Calculated properties

PBEsol gives monoclinic Be5Na2P6Zn3 (Cm) a mixing energy relative to NaBe4P3 and NaZn4P3 in the R-3m structure of 55.95 meV atom⁻¹. MACE-MPA-0 (machine-learned potential) gives monoclinic BeNaP3Zn3 (Cm) a mixing energy relative to NaBe4P3 and NaZn4P3 in the R-3m structure of 36.42 meV atom⁻¹.